Computed values

Task: estimate the r2SCAN (VASP) result for interstitial Na at the stacking fault (4,1) on (0001) in SiC [P63mc] (4H polytype, Zhdanov numbers counted towards the Si face, charge +1) (remark: not checked against measurements; uncertain by about 0.005 eV from the potential step across the fault).
Answer: energy of segregation from the guest's lower-energy side of the polar fault to its preferred site within or next to the fault (negative when bound) 0.115 eV

Q: What does RPBE on r2SCAN geometries give for substitutional Y solute on the Ru site at a coherent (101̄2) twin boundary in ruthenium [P6₃/mmc, no. 194] (remark: not checked against measurements; the reference site may not be converged)?
A: The E_seg at the tighter in-plane site of the fault, negative for binding is 0.402 eV and the segregation energy at the lowest-energy site near the fault (negative = bound) is -1.414 eV.

Task: estimate the RPBE on r2SCAN geometries result for La on Cu's site at the extrinsic stacking fault on (111) in Cu [Fm-3m] (remark: not checked against measurements).
Answer: segregation energy at the site closest to the fault plane (negative = bound) -0.110 eV